{"compound": "reduced-density amorphous InGaZnO4 (ρ = 5.53 g cm⁻³)", "system": "O atom (of a hydroxyl; neighbours Ga at 1.94 Å (which has 4 O), Zn at 2.08 Å (4 O), Zn at 2.11 Å (4 O); H at 0.986 Å; 0.99 Å from the defect) at interstitial H (charge +1; as a hydroxyl; nearest metals Zn at 2.5 Å, Ga at 2.5 Å, Zn at 2.5 Å, Ga at 2.7 Å and Zn at 3.0 Å)", "method": "r²SCAN with half a core hole", "remark": "such values missed their lab check; a learned potential made the glass", "defect-induced shift of the same atom's O K-edge onset [eV]": 2.40, "change in oxygen K-edge X-ray absorption centroid energy from that of the same atom without the defect [eV]": 1.30}
{"compound": "a-GaZnO (Ga:Zn = 5:1)", "system": "O atom (neighbours Ga at 1.87 Å (which has 5 O), Ga at 1.95 Å (6 O), Ga at 1.98 Å (5 O), Ga at 2.34 Å (4 O); 3.74 Å from the defect) at an O vacancy (charge 0; the missing O was bonded to 3 Ga; nearest metals Ga at 1.5 Å, Ga at 1.6 Å, Ga at 2.2 Å, Ga at 3.1 Å and Zn at 3.5 Å)", "method": "r²SCAN with a full core hole", "remark": "such values missed their lab check; a learned potential made the glass", "defect-induced shift of the same atom's O K-edge onset [eV]": -0.51, "change in oxygen K-edge X-ray absorption centroid energy from that of the same atom without the defect [eV]": -0.29}